Crystal & Space group & Method & Result \\
\hline
CuAuZn$_{3}$ & P2$_{1}$/m, No. 11 & r²SCAN & distance between the nearest copper and zinc atoms 2.48 Å; distance between the nearest copper and gold atoms 2.60 Å; smallest zinc–zinc separation d$_{min}$ 2.61 Å \\
Ba6RhIr & C2/m & r2SCAN+rVV10 & distance between the nearest barium and iridium atoms 3.03 Å; distance between the nearest barium and rhodium atoms 3.05 Å \\
Rb3Sr3IO8 & R-3m & r²SCAN & distance between the nearest iodine and oxygen atoms 1.91 Å; distance between the nearest strontium and oxygen atoms 2.42 Å; distance between the nearest rubidium and oxygen atoms 2.90 Å \\
KNa4Br5 & C2/m & r2SCAN+rVV10 & distance between the nearest sodium and bromine atoms 2.92 Å; distance between the nearest potassium and bromine atoms 3.14 Å \\
Cs2CuHgBr6 & I4/mmm & r2SCAN+U+rVV10 & distance between the nearest copper and bromine atoms 2.43 Å; distance between the nearest mercury and bromine atoms 2.50 Å; distance between the nearest cesium and bromine atoms 3.86 Å \\
La$_{4}$Ag & I4/mmm, No. 139 & r²SCAN & distance between the nearest lanthanum and silver atoms 3.31 Å; smallest lanthanum–lanthanum separation d$_{min}$ 3.75 Å \\
Cs2BaZnBi2 & Pmc21 & r2SCAN+rVV10 & distance between the nearest zinc and bismuth atoms 2.73 Å; distance between the nearest barium and bismuth atoms 3.58 Å; distance between the nearest cesium and bismuth atoms 3.69 Å \\
Ba3GaAlSn2 & Imm2 & r²SCAN & distance between the nearest gallium and aluminum atoms 2.48 Å; distance between the nearest aluminum and tin atoms 2.76 Å; distance between the nearest gallium and tin atoms 2.77 Å; distance between the nearest barium and gallium atoms 3.60 Å; distance between the nearest barium and tin atoms 3.61 Å \\